Simulation summary

[r2SCAN] LiClF2 (P63/mmc): volume per atom = 13 A^3/atom
[MS-PBEl] Heusler Co2MnGa (Fm-3m), +4.5% strain applied along the [111] axis: net magnetic moment μ = 1.0 μB/atom [expt.: unstrained Co2MnGa (cubic Heusler, Fm-3m): saturation moment per atom = 1.01 μB]
[r2SCAN] SrCdCu4O6 (Pmm2), (001) plane strained biaxially by +1.2% (remark: without LO-TO splitting): maximum zone-center phonon frequency (no LO-TO splitting) = 607 cm^-1
[MACE-MPA-0 (machine-learned potential)] TaVPt2Al2 (P-4m2): E_f = -0.5 eV per atom
[r2SCAN+D3(BJ)] indium(II) telluride (InTe) (R3m): softest optical mode frequency at q = 0 (negative if unstable) = 34.83 cm^-1
[PET-OMat-S+D3(BJ) (machine-learned potential)] In2PbBr6 (R3): polycrystalline shear modulus in the Voigt-Reuss-Hill approximation = 4.99 GPa, Young's modulus (Voigt–Reuss–Hill average) = 12.65 GPa, stiffness matrix element C11 = 17.28 GPa, stiffness matrix element C12 = 5.85 GPa, stiffness matrix element C13 = 4.34 GPa, stiffness matrix element C33 = 17.82 GPa
[r2SCAN] Ga3AlBi3As (Pm), at the lattice parameters of Ga3AlSb3As: softest optical mode frequency at q = 0 (negative if unstable) = 19.56 cm^-1
[MN12-SX] 4H-SiC (P63mc), +3% biaxial strain in the (10-10) plane, other dimensions held: calculated band gap = 2.9 eV [expt.: unstrained SiC (4H, P63mc): band gap = 3.26 eV (indirect)]
[r2SCAN] ScTlGeCl6 (P312): volume per atom = 30 A^3/atom
[SevenNet-0+D3(BJ) (machine-learned potential)] Na3ScP2O8 (C2/m): volume per atom = 12 A^3/atom
[SG4] Mg3CdTe4 (P-4m2) (remark: without LO-TO splitting): maximum zone-center phonon frequency (no LO-TO splitting) = 279 cm^-1
[PET-OMat-S (machine-learned potential)] In5B2Sb7 (I-4m2): stiffness matrix element C44 = 28.52 GPa, ν_H = 0.301, empirical Vickers hardness estimate = 3.250 GPa, isotropic aggregate V_P = 3.672 km s⁻¹, transverse elastic wave velocity in the polycrystal = 1.958 km s⁻¹, θ_D from elastic constants = 208.2 K
[PBEsol] indium orthophosphate (InPO4) (I-4) (remark: doubtful): directionally averaged hole effective mass (harmonic mean) = 4.337 m₀
[PBEsol] BaLa2Zn2 (Cmmm), at the lattice parameters of BaCa2Zn2: D(E) averaged from about 0.2 eV below to about 0.2 eV above E_F = 1.762 states/eV per atom
[r2SCAN] Rb2SCl4I2 (I4/mmm) (remark: without LO-TO splitting): maximum zone-center phonon frequency (no LO-TO splitting) = 276 cm^-1
[PBEsol+DMFT] LiSrCuF6 (P312): maximum dynamically screened moment of a d shell in the paramagnetic state = 1.790 μB, max. d-shell μ_inst = 1.839 μB